DFT results

monoclinic sodium hydroxide(010) surface, film thickness 10.1 Å by GGA-PBE -> ionization potential 4.01 eV
Sr2HfSnO6 (I4/m), (100) surface, 8.5 Å film by revPBE -> electron affinity 2.96 eV
Cl1 F3 Sr2 (R3m) by GGA-PBE -> bulk modulus 38 GPa
InGaAlSb3 (indium gallium aluminum antimonide) (Imm2), (100) surface, film thickness 11.1 Å by HSE06 -> ionization potential 4.93 eV
Ge1 N2 O1 Si1(100) surface (P2_1), film thickness 4.8 Å by GGA-PBEsol -> electron affinity 4.25 eV
RuNiSi2 (Pmn21), (010) surface, 5.5 Å film by LAK -> work function 4.83 eV
TaW2Si6 (tantalum tungsten silicide) (C2/m), neutral silicon vacancy (V_{Si}) (next to 5 Si, 3 Ta and 2 W), supercell size: 27 atoms by GGA-PBEsol -> density of states within about 0.4 eV of the Fermi level 0.345 states/eV per atom
fcc platinum by r²SCAN (remark: doubtful) -> density of states within about 0.4 eV of the Fermi level 1.445 states/eV per atom
CoPd intermetallic (Fd-3m), (001) surface, film thickness 7.5 Å by GGA-PBE -> density of states within about 0.2 eV of the Fermi level 1.275 states/eV per atom, spin polarisation near the Fermi level -73.15 %, largest spin moment on one atom 2.048 μB
GaVC2 (gallium vanadium carbide) (R3m), neutral gallium vacancy (Vac_{Ga}), pure-element reservoirs, 28-atom supercell by GGA-PBEsol -> defect formation energy 5.80 eV
Al1 Cl1 H6 O4 (C2/c), neutral copper interstitial (Cu_{i}), pure-element reservoirs, 48-atom supercell by GGA-PBE (remark: doubtful: it includes the strain energy of another functional's geometry) -> defect formation energy 3.48 eV
Pd2Au3Ag (C2/m), (010) surface, 12.8 Å film by r²SCAN (remark: doubtful) -> density of states within about 0.2 eV of the Fermi level 0.365 states/eV per atom
Si4Ge3C (P-43m), Al substituting for Si, 6.25% Al by GFN1-xTB (tight binding) -> density of states within about 0.4 eV of the Fermi level 0.269 states/eV per atom
Ni3PdSi4 (nickel palladium silicide) (Pm), indium substituting for silicon (In_{Si}) (site 4 of 4), dopant: In, 6.25% by GGA-PBE -> density of states within about 0.4 eV of the Fermi level 0.304 states/eV per atom
Ge4 S1 Te3, sheet by MACE-MPA-0 (machine-learned potential) -> energy of mixing from GeS and GeTe as such sheets 10.71 meV/atom
Ge1 Si5 Sn4 (R3m) by GFN1-xTB (tight binding) -> shear modulus (Hill average) 23.47 GPa, Young's modulus (Hill average) 63.04 GPa, elastic constant C11 98.79 GPa, elastic constant C12 49.78 GPa, elastic constant C13 48.07 GPa, elastic constant C33 112.4 GPa
Au2P3 (gold phosphide) (C2/m) by PBE+D3 (remark: doubtful: it includes the strain energy of another functional's geometry) -> energy of formation -0.15 eV per atom [experiment: formation enthalpy = -24.1 kcal/mol, or -0.209 eV/atom (single crystal, 298 K)]
Bi4 Se1 Te2 (R-3m) by SevenNet-0 (machine-learned potential) -> shear modulus (Hill average) 7.74 GPa, Young's modulus (Hill average) 21.02 GPa, elastic constant C11 45.46 GPa, elastic constant C12 19.35 GPa, elastic constant C13 18.78 GPa, elastic constant C33 26.44 GPa
Cd3 Hg1 S2 Te2 (Cm) by LAK -> mean electron mass 0.09 electron masses
B2 TiCo (Pm-3m), (110) surface, 4.2 Å film by vdW-DF -> net moment 0.00 μB per atom
C1 Hf1 N1 Ti1(11-20) surface (R3m), film thickness 4.7 Å by r²SCAN -> surface energy 3.50 J/m²
Ge1 Si1 Zr1(010) surface (Fdd2), film thickness 11.4 Å by GGA-PBEsol (remark: doubtful: it includes the strain energy of another functional's geometry) -> surface energy 1.80 J/m²
AlCu intermetallic (C2/m), (001) surface, film thickness 21.6 Å by r²SCAN -> density of states within about 0.2 eV of the Fermi level 0.280 states/eV per atom
Al4 As2 Ga1 P3 (R3m) by GGA-PBEsol -> hole mass (harmonic mean over directions) 0.264 m_e, shear modulus (Hill average) 44.09 GPa, Young's modulus (Hill average) 111.8 GPa, elastic constant C11 148.3 GPa, elastic constant C12 51.64 GPa
AgTlTe (Pnma), neutral Te vacancy, 24-atom cell by HSE06@PBE -> computed widest gap near the Fermi level 0.766 eV, computed gap between filled and empty levels 0.766 eV
NiCu2Al4 intermetallic (R3m) by EAM (force field) (remark: without LO-TO splitting) -> top optical phonon 290 cm⁻¹
Bi1 Ge1 Sb1 Te4 (P2/m), sheet, 2-layer-thick film by LDA -> ionization potential 4.92 eV
TaMo3N4 (tantalum molybdenum nitride) (C2/m), tungsten substituting for molybdenum (W_{Mo}) (site 1 of 2), dopant: W, 16.7% by GGA-PBEsol -> density of states within about 0.4 eV of the Fermi level 0.422 states/eV per atom
ZrTiO4 (zirconium titanate) (P2/c), (010) surface, film thickness 11.0 Å by HSE06 -> ionization potential 6.79 eV
AgAl intermetallic (R-3m), (11-20) surface, film thickness 8.9 Å by GGA-PBE -> computed band gap 0.00 eV
InAlN2 (P3m1), (11-20) surface, 5.0 Å film by GGA-PBEsol -> mean distance to the nearest neighbour 1.902 Å, distance between the film's outermost nuclei 3.578 Å, shortest distance between two atoms 1.808 Å
TaWC2 (tantalum tungsten carbide) (C2/m), (010) surface, film thickness 6.2 Å by GGA-PBEsol -> density of states within about 0.2 eV of the Fermi level 0.523 states/eV per atom